Calculated properties

Formula  Symmetry  Case  Functional  Remark  Result
Al3Sc  Pm-3m  N_i-V_Sc pair  RPBE  not checked against measurements  formation energy relative to the most stable N site in the extreme Al-rich limit, where a native defect has zero formation energy 0.00 eV; formation energy relative to the most stable N site in the extreme Sc-rich limit, where a native defect has zero formation energy 2.03 eV; formation energy relative to the most stable N site, at the midpoint of the chemical potential range 0.92 eV
Cu2Al3  P-3m1  interstitial N next to a vacancy of Al, vacancy on the 2d Al site, in a hole beside the vacant site  r2SCAN  not checked against measurements; a lower pair with a displaced host atom isn't counted; only metastable, as the same atoms are lower as a pair  formation energy relative to the most stable N site in the extreme Cu-rich limit, where a native defect has zero formation energy 1.22 eV; formation energy relative to the most stable N site in the extreme Al-rich limit, where a native defect has zero formation energy 1.94 eV; formation energy relative to the most stable N site, at the midpoint of the chemical potential range 1.54 eV
Al3Nb  I4/mmm  N_i-V_Al pair, Al vacancy on the 4d site, D0_22 structure  RPBE  not checked against measurements  formation energy relative to the most stable N site in the extreme Al-rich limit, where a native defect has zero formation energy 2.70 eV; formation energy relative to the most stable N site in the extreme Nb-rich limit, where a native defect has zero formation energy 0.55 eV; formation energy relative to the most stable N site, at the midpoint of the chemical potential range 1.02 eV
CuAl  C2/m  N_i-V_Cu pair, Cu vacancy on Wyckoff 4i, NN Al at 2.49 Å, β = 125°  PBEsol  not checked against measurements; a lower pair with a displaced host atom isn't counted  formation energy relative to the most stable N site in the extreme Cu-rich limit, where a native defect has zero formation energy 0.69 eV; formation energy relative to the most stable N site in the extreme Al-rich limit, where a native defect has zero formation energy 0.69 eV; formation energy relative to the most stable N site, at the midpoint of the chemical potential range 0.69 eV